Computed values

Within r2SCAN, a F atom occupying an O lattice site (FO) (site 3 of 3) in O6 Si2 Ti1 (C2, no. 5) (substitution level 1/24) is found to have a net magnetic moment of the simulation cell (spin only) of 1 Bohr magnetons and a maximum local spin moment of 0.560 Bohr magnetons.

A Zn atom occupying a Ga lattice site (ZnGa) in Al2 Ga1 In1 N4 (P3m1, no. 156) (substitution level 1/4) was studied in PBEsol+D3 (remark: doubtful), where its net magnetic moment of the simulation cell (spin only) equals 0.043 Bohr magnetons and its maximum local spin moment equals 0.005 Bohr magnetons.

A Fe atom occupying a Mo lattice site (FeMo) in 2H-MoSe2 (substitution level 1/8) was studied in PBE+D3(BJ), where its net magnetic moment of the simulation cell (spin only) equals 2.002 Bohr magnetons and its maximum local spin moment equals 1.911 Bohr magnetons.

Within r²SCAN+rVV10, a Fe atom occupying a Ti lattice site (FeTi) (site 2 of 2) in Ba1 O6 Sr1 Ti2 (R3m, no. 160) (substitution level 1/8) is found to have a net magnetic moment of the simulation cell (spin only) of 4 Bohr magnetons and a maximum local spin moment of 3.293 Bohr magnetons.

P substituting for S (site 3 of 4) in WMo3S4Te4 (P3m1) (1 in 16) was studied in rVV10 (remark: doubtful), where its net magnetic moment of the simulation cell (spin only) equals 0.248 Bohr magnetons and its maximum local spin moment equals 0.034 Bohr magnetons.

Within PBE, a C atom occupying a N lattice site (CN) (site 4 of 4) in alpha-Si3N4 (substitution level 1/16) is found to have a net magnetic moment of the simulation cell (spin only) of 1 Bohr magnetons and a maximum local spin moment of 0.231 Bohr magnetons.

Within PBE, Sb substituting for Sn in Cu2FeSnS4 (Fmm2) (1 in 4) (remark: doubtful) is found to have a net magnetic moment of the simulation cell (spin only) of 0.025 Bohr magnetons and a maximum local spin moment of 3.115 Bohr magnetons.

A neutral Te vacancy (VTe) (6-fold site) in a sheet of Sb2 Te3 (supercell of 35 atoms) was studied in PBE (remark: doubtful: the moment doesn't fit the electron count, so bands are partly filled on this k-mesh), where its net magnetic moment of the simulation cell (spin only) equals 1.498 Bohr magnetons and its maximum local spin moment equals 0.057 Bohr magnetons.

Within PW91, Sn substituting for P (site 2 of 5) in Ga4Al4P5As3 (Cm) (1 in 10) (remark: doubtful: the moment doesn't fit the electron count, so bands are partly filled on this k-mesh) is found to have a net magnetic moment of the simulation cell (spin only) of 0.556 Bohr magnetons and a maximum local spin moment of 0.088 Bohr magnetons.

Within PBE+D3(BJ), a neutral Ga vacancy (site 2 of 3) in Ga3Al5P4Sb4 (R3m) (48-atom cell) (remark: doubtful) is found to have a net magnetic moment of the simulation cell (spin only) of 0.002 Bohr magnetons and a maximum local spin moment of 0.001 Bohr magnetons.

Neutral Te on the Hg site (TeHg) in Cd1 Hg1 Se1 Te1 (Pmm2, no. 25) (supercell of 32 atoms) was studied in r2SCAN, where its net magnetic moment of the simulation cell (spin only) equals 2 Bohr magnetons and its maximum local spin moment equals 0.623 Bohr magnetons.

A Fe atom occupying a Zn lattice site (FeZn) in Mg1 O2 Zn1 (R3m, no. 160) (+3% (0001) biaxial strain ({111} of the parent cubic lattice), 1 out of 7 replaced) was studied in PBE (remark: doubtful: the moment doesn't fit the electron count, so bands are partly filled on this k-mesh), where its net magnetic moment of the simulation cell (spin only) equals 4.109 Bohr magnetons and its maximum local spin moment equals 3.565 Bohr magnetons.